{"formula": "lithium chromium fluoride Li2CrF6", "sg": "No. 136", "case": "(100) surface, 4.6 Å film", "xc": "DFT-PBEsol", "maximum local spin moment [μ_B]": 1.516}
{"formula": "Ge2TeSe", "case": "sheet", "xc": "PET-OMAD-S (machine-learned potential)", "ΔE_mix vs. isostructural 2D GeSe and 2D GeTe [meV per atom]": 6.352}